Computed values

4H-SiC (space group P63mc), P on Si's site next to interstitial H, on the hexagonal site of Si, net spin 1 μB at charge +1 and 0 μB at charge 0, in a metastable form at charge 0 by HISS (remark: one charge is never the lowest (negative U); such barriers missed their lab check, and real ones can be far lower) -> Marcus capture barrier (electron capture at charge +1) 0.81 eV, classical capture barrier from the configuration-coordinate curves (hole capture at charge 0) 0.65 eV, Marcus capture barrier (hole capture at charge 0) 0.53 eV
cluster of 4 W atoms on pristine, unpassivated wurtzite ZnO(10-10), most stable structure located, not reacted with the substrate by r2SCAN+rVV10 (remark: this method missed its lab check; rests on an intact structure that is metastable against reacting with the surface) -> binding energy per atom against isolated adatoms (positive if bound) 2.44 eV, energy to detach one atom as an isolated adatom 3.42 eV, energy per atom relative to the bulk metal 3.18 eV, binding energy per atom against free atoms (positive if bound) 5.17 eV, energy to split into adsorbed clusters of 2 and 2 atoms 3.10 eV
clean α-Al$_2$O$_3$(0001), ligand transfer O* + MoF6 → O-MoF5* + F*, which hands F to a top Al atom (originally bonded to 3 O), surface area of 1.37 nm² per cell by RPBE//r2SCAN+rVV10 (remark: not checked against measurements; other bonds change too) -> reaction energy (from the separated reactants to the product) -2.92 eV
diamond cubic Si (space group Fd-3m), interstitial Cl, charge +1 by r2SCAN + T-matrix (remark: not checked against measurements; rough, as an atom is too loosely held to be harmonic) -> resonant phonon-scattering frequency 1.3 THz
the gas-phase dissociative electron attachment e⁻ + Bi(NH2)2 → Bi(NH2)⁻ + NH2 by B2GP-PLYP-D3(BJ)//ωB97X-D3(BJ) (remark: not checked against measurements) -> thermochemical threshold energy at 0 K 1.01 eV
monoclinic ZrO$_2$ (P21/c) alloyed with Y and Ta at 3.12% and 3.12% of the metal sites, respectively, zero external stress, random alloy modelled by one Zr$_{30}$YTaO$_{64}$ SQS by HSE06 (remark: not checked against measurements) -> computed band gap (counting any defect levels) 5.16 eV
bare W(110), reaction Hf(MeCp)2Me(OMe) → C14H19HfO* + H* (by C-H scission; Hf(MeCp)2Me(OMe) = methoxo(methyl)bis(methylcyclopentadienyl)hafnium) at a full inhibitor layer of pyridine (bound by pyridine → C5H4N* + ½ H2; 4.7 per nm²), 1.48 nm² cell, gas at 10 Pa by transition-state theory on optB88-vdW//r2SCAN+rVV10 (remark: not checked against measurements; a product has no bond to the surface, and might desorb; the inhibitors move aside, over an unknown barrier; with estimated vibrations) -> log10 of the net rate per site in s⁻¹, ignoring competing reactions (150 °C) -23.8, log10 of the net rate per site in s⁻¹, ignoring competing reactions (250 °C) -20.1, log10 of the net rate per site in s⁻¹, ignoring competing reactions (350 °C) -17.5
otherwise clean GaP(001)-2×4 with mixed dimers, reaction PH3(g) + CH3* → PH2* + CH4(g) (exchange with a surface group; the molecule's H atom bonds to the surface group's C atom, and the rest of the molecule stays on the surface) at a surface Ga atom, a neighbouring P bears H, 2.36 nm² cell by r2SCAN+rVV10 (remark: not checked against measurements) -> adsorption energy before reaction (negative if bound) -0.67 eV, reaction energy (from the separated reactants to the separated products) -0.87 eV, reaction energy (from the separated reactants to the adsorbed products, before desorption) -1.00 eV, desorption energy of the gaseous product 0.13 eV
amorphous ternary oxide containing gallium and zinc in a mole ratio of 1 to 5, O atom (bonded to 4 Zn; 2.75 Å from the defect) at interstitial H (charge -1; as H on metal; nearest metals Zn at 1.7 Å, Zn at 2.0 Å, Zn at 2.2 Å, Zn at 3.0 Å and Ga at 3.2 Å) by r2SCAN (remark: such values missed their lab check; a learned potential made the glass; usually not the lowest form at this charge) -> quadrupole coupling C_Q of ¹⁷O 1.92 MHz, field-gradient asymmetry η 0.29
free-standing (111) slab of monoclinic (P21/c) HfO$_2$ with 5 cation layers, 1 added O (peroxo) per side per 49 Å² cell by r2SCAN+rVV10 (remark: not checked against measurements) -> mean cation Bader charge in cation layer 1 (counted from the surface, mean of both faces) 2.63 e, mean cation Bader charge in cation layer 2 (counted from the surface, mean of both faces) 2.65 e, mean cation Bader charge in cation layer 3 (counted from the surface, mean of both faces) 2.65 e
HCl on the Al/Ni-terminated (110) surface of NiAl by rev-vdW-DF2 -> zero-point energy change on adsorption 0.01 eV, net Bader charge on the adsorbate -0.11 e, work function change on adsorption (one adsorbate per 0.94 nm²) 0.48 eV, highest harmonic wavenumber of the adsorbate 2355 cm-1
beta-Si3N4 (space group P63/m), Si on N's site next to interstitial H, charge -1, spin 1/2, on the N site with 3 Si at a mean 1.74 Å, about C1 symmetry, nucleus: Si with 4 N at 1.70 to 1.74 Å, 4.05 Å from the atom with the most spin by HSE06 (remark: this charge is never the stable one) -> net spin on the atom (in its Voronoi cell) 0.005 electrons, net s spin on the atom (in its PAW sphere) 0.002 electrons, net p spin on the atom (in its PAW sphere) 0.002 electrons, net d spin on the atom (in its PAW sphere) 0.001 electrons
cubic diamond (carbon), monovacancy paired with a substitutional As impurity ($\mathrm{Va_{C}}$–$\mathrm{As_{C}}$), charge 0, spin 1/2, about C2h symmetry, nucleus: C with 3 C at 1.51 to 1.55 Å and 1 As at 1.99 Å, 2.74 Å from the atom with the most spin, mean of 2 alike by HSE06 -> principal ¹³C hyperfine value (smallest in size) -14.6 MHz, principal ¹³C hyperfine value (middle in size) -15.3 MHz, principal ¹³C hyperfine value (largest in size) -21.5 MHz, core-polarization part of the isotropic ¹³C hyperfine coupling 2.21 MHz
amorphous SiCN:H with a hydrogen content of 39 at.% (simulation cell Si$_{36}$N$_{22}$C$_{28}$H$_{54}$), reaction Si-N + H2O → Si-OH + H-N of one molecule with one Si-N bond, attack at the Si of one SiN4 unit, 1.72 Å bond taken as typical, leaving N shared by 3 Si at 120° and 127° to this bond by r2SCAN on r2SCAN+rVV10 geometries (remark: not checked against measurements; the glass is a bond-switching model) -> energy of the molecule beside the bond before it reacts (relative to the free gas and the empty glass) -0.22 eV
CH$_3$I* → CH$_3$* + I* on Ni(111) by RPBE//rev-vdW-DF2 -> activation barrier from the adsorbed reactant 0.66 eV, energy of the transition state relative to the gas-phase reactant 0.50 eV
interstitial H in amorphous In-Ga-Zn oxide (In:Ga:Zn = 2:2:1), charge -1, as a hydroxyl whose O is bonded to Zn at 2.01 Å, In at 2.25 Å, In at 2.27 Å, with the next O 1.82 Å from H by r2SCAN (remark: a learned potential made the glass; this method's wavenumbers just missed their lab check) -> harmonic O-H stretch wavenumber 3289 cm-1, O-H bond length 0.989 Å, Bader charge of H 0.63 e
XeF$_2$ on an AlN(0001) slab with NH$_2$ on three out of four top Al atoms and NH$_3$ on the others, coverage 1.00 per nm², reacted: split into Xe (unbound), F (unbound) and F (on Al), 2 Xe-F bonds opened by r2SCAN+rVV10 (remark: not checked against measurements; the slab has an unscreened polarization field; other products may be lower) -> reactive adsorption energy from the gas (negative if exothermic) -4.42 eV
gas-phase reaction InH2(NEtMe) → InH2 + NEtMe by a collision-limit estimate on ωB97M-V//PBE0-D3(BJ) (remark: not checked against measurements) -> log10 of an upper bound on the high-pressure rate constant in s⁻¹ (200 °C) -10.2, log10 of an upper bound on the high-pressure rate constant in s⁻¹ (300 °C) -5.2, log10 of an upper bound on the high-pressure rate constant in s⁻¹ (400 °C) -1.7
H-decorated O vacancy near the interface of amorphous SiO$_2$ on amorphous InGaZnO$_4$ (interface model 2), 0.5 Å into the a-InGaZnO$_4$ from interface 1 by HISS (remark: one site in one model; includes a wider rearrangement of the stack; a lower structure may be missing; the passivant doesn't stay bonded at the defect; not checked against measurements) -> binding energy (positive if bound) relative to a free H atom (Fermi level at the VBM of amorphous InGaZnO4) 5.73 eV, binding energy (positive if bound) relative to a free H atom (Fermi level at mid-gap of amorphous InGaZnO4) 3.95 eV
conversion of Mo(NH)F$_6$* and H* to Mo(NH)F$_5$* and HF* on the mixed Mo–N termination of β-Mo$_2$N(001) by r2SCAN+rVV10//rev-vdW-DF2 (remark: this method puts whole depositions too far uphill; may include the slab's own magnetism) -> reaction energy (each species adsorbed separately) 0.13 eV
hexagonal gallium nitride, Ga self-interstitial paired with P incorporated on the N sublattice ($\mathrm{Ga_{i}}$–$\mathrm{P_{N}}$), charge +1, atom: N with 5 Ga at 1.99 to 2.18 Å, 2.2 Å from the defect by PBEsol ΔSCF on r2SCAN geometries (remark: such values missed their lab check) -> core-level N 1s binding-energy shift (relative to the perfect crystal) 0.66 eV
monoclinic (P21/c) ZrO2 with Sc on 6.25% of the cation sites and compensating vacancies on 1.56% of the O sites, clamped to the polar phase's (001) plane at -1% biaxial strain, in its own lowest orientation, one quasi-random Zr30Sc2O63 cell by r2SCAN+rVV10 (remark: not checked against measurements) -> energy relative to the polar Pca21 film -26.3 meV per formula unit
amorphous InGaZnO$_4$ quenched at 270 K/ps, O atom (neighbours Ga at 1.83 Å (which has 4 O), Zn at 2.07 Å (4 O), Zn at 2.07 Å (3 O), In at 2.14 Å (6 O); 3.06 Å from the defect) at an O vacancy (charge +2; the missing O was bonded to 1 In, 1 Ga and 1 Zn; nearest metals Zn at 2.1 Å, In at 2.5 Å, Ga at 3.0 Å, Ga at 3.1 Å and Ga at 3.5 Å) by LAK ΔSCF on r2SCAN geometries (remark: not checked against measurements; a learned potential made the glass; without the cell's charged background, about 0.2 eV higher per unit of positive charge) -> core-level O 1s binding-energy shift (relative to its element's mean in the defect-free film) 0.53 eV
[MoOF$_2$(OH)$_3$]²⁻(aq), octahedral coordination, spin doublet by B3LYP-D4/C-PCM with 12 explicit outer waters -> mean bond length from Mo to F 2.131 Å, mean bond length from Mo to oxo 1.694 Å, mean bond length from Mo to hydroxide 2.001 Å, number of hydrogen bonds donated to the outer waters 3, number of hydrogen bonds accepted from the outer waters 9
adsorbed [Ir(acac)3] on the (211) surface of iridium, acac: acetylacetonate by rev-vdW-DF2 (remark: this method missed its lab check) -> adsorption energy (negative if bound) -3.22 eV, formation energy (against Ir(s), CH4(g), H2O(g) and H2(g)) 14.06 eV
CH$_2$NH* → CHNH* + H* on Mo(111) by harmonic transition-state theory on RPBE//rev-vdW-DF2 -> log10 of the forward rate constant in s⁻¹ (200 °C) 8.1, log10 of the forward rate constant in s⁻¹ (300 °C) 8.9, log10 of the forward rate constant in s⁻¹ (400 °C) 9.6, log10 of the backward rate constant in s⁻¹ (300 °C, per site at unit coverages) 8.6, log10 of the reaction probability per collision from the gas (300 °C) 0.0
gaseous GaFBr, name: bromofluorogallium by ωB97X-D3(BJ) -> zero-point energy 0.068 eV
amorphous mixed oxide of indium, gallium and zinc in the atomic proportions 1:3:2, Ga atom (neighbours O at 1.81, 1.87, 1.88 and 1.88 Å; nearest metal Zn at 2.89 Å; 3.08 Å from the defect) at interstitial H (charge 0; as H on metal; nearest metals Zn at 1.9 Å, In at 2.2 Å, Ga at 2.2 Å, Ga at 3.1 Å and Ga at 3.3 Å) by LAK on r2SCAN geometries (remark: a learned potential made the glass; the structure isn't a minimum in HSE06; the isotropic part lacks core polarization; this form is never the stable one in HSE06) -> isotropic ⁶⁹Ga hyperfine coupling -32.1 MHz, principal ⁶⁹Ga hyperfine value (smallest in size) -31.1 MHz, principal ⁶⁹Ga hyperfine value (middle in size) -31.9 MHz, principal ⁶⁹Ga hyperfine value (largest in size) -33.3 MHz
an N dangling bond (backed by two Si) near the interface of Si3N4 on the polar faces of Al0.25Ga0.75N, 2.4 Å into the amorphous Si3N4 from interface 2, the N face, (000-1), of Al0.25Ga0.75N against Si3N4, total charge 0, reaction: N• + H2 → N-H + H by HISS (remark: one path at one site in one model; the released atom ends up bonded, not free; not checked against measurements) -> forward barrier 1.04 eV
monoclinic zirconia, N incorporated on the O sublattice ($\mathrm{N_{O}}$), charge 0, spin 1/2, on the O site with 3 Zr at a mean 2.09 Å, about C1 symmetry, nucleus: N with 3 Zr at 2.12 to 2.20 Å, part of the defect and with the most spin by HSE06 (remark: this charge is never the stable one) -> principal ¹⁴N hyperfine value (smallest in size) -20.0 MHz, principal ¹⁴N hyperfine value (middle in size) -20.7 MHz, principal ¹⁴N hyperfine value (largest in size) 87.4 MHz, core-polarization part of the isotropic ¹⁴N hyperfine coupling -36.5 MHz
reaction Rh(acac)3(g) + 3/2 CH3OH(g) → Rh(s) + 3 Hacac(g) + 3/2 HCHO(g), Hacac: acetylacetone (enol), acac: acetylacetonate by optB88-vdW//rev-vdW-DF2 (remark: this method missed its lab check, putting depositions too far uphill) -> electronic reaction energy 1.21 eV, reaction free energy with each gas at 1 bar (200 °C) -0.79 eV, reaction free energy with each gas at 1 bar (300 °C) -1.15 eV, reaction free energy with each gas at 1 bar (400 °C) -1.50 eV
Au (space group Fm-3m), Re on Au's site at the intrinsic stacking fault on (111) by r2SCAN -> Bader charge of Re (on the site nearest the fault plane) 0.74 e, distance from Re to its nearest atom (on the site nearest the fault plane) 2.874 Å, Bader charge of Re (far from the fault) 0.73 e, distance from Re to its nearest atom (far from the fault) 2.871 Å, relaxation volume (far from the fault) -1.9 Å³